As4CMoW4 in P3m1, trigonal, (11-20) in-plane biaxial strain of -2.25% by RPBE → near-Fermi-level density of states (DOS, window half-width ≈ 0.2 eV) 0.401 states/eV per atom